Calculated properties

## PdNiSi₂ (space group P2₁/m)
SevenNet-0 (machine-learned potential) results
compression modulus: 156 GPa

## Ag₄GeSb₃Te₈ (space group R3̄m)
MACE-MPA-0 (machine-learned potential) results
compression modulus: 45 GPa

## MnSnS4 (space group P2/m)
rVV10 results
compression modulus: 42 GPa

## PdAu₄In (space group C2/m)
GGA-PBEsol results
compression modulus: 159 GPa